Formula & Case & Functional & Remark & Result \\
\hline
pristine Ru(0001) & surface Ru atom (bonded to H and 9 Ru; level with the adsorbate-free surface's top heavy atom; one of 2 alike) beside the adsorbed product of the step Cu(acac)2 → Cu(acac)* + acac*, coverage 0.99 per nm² & r2SCAN on r2SCAN+rVV10 geometries & the product may have lower forms & atoms-in-molecules (AIM) charge on Ru in the ground state 0.02 e; Ru Bader charge (core-hole state, incl. hole charge) -0.25 e \\
wurtzite Al0.67Sc0.33N in which Zn replaces 8.33% of the cations and O replaces 8.33% of the anions & stress-free, one quasi-random Al28Sc16Zn4N44O4 cell, single domain & r2SCAN+rVV10 & not checked against measurements & 33 component of the piezoelectric stress tensor e 2.96 C m⁻²; 31 component of the piezoelectric stress tensor e -0.79 C m⁻²; 15 component of the piezoelectric stress tensor e -0.22 C m⁻²; e31,f -2.85 C m⁻² \\